[r²SCAN] a-InGaZnO4 model prepared by cooling at 270 K/ps, Zn atom (bonded to 3 O; to 4 O without the defect; 2.38 Å from the defect) at an O vacancy holding two H (charge +2; as one H on metal and a hydroxyl; the missing O was bonded to 1 In, 1 Ga and 2 Zn; nearest metals Ga at 1.8 Å, In at 2.1 Å, Zn at 2.4 Å, Zn at 2.5 Å and In at 3.5 Å) (remark: such values missed their lab check; a learned potential made the glass): ⁶⁷Zn NMR quadrupolar coupling parameter C_Q = 44.6 MHz, ηQ = 0.71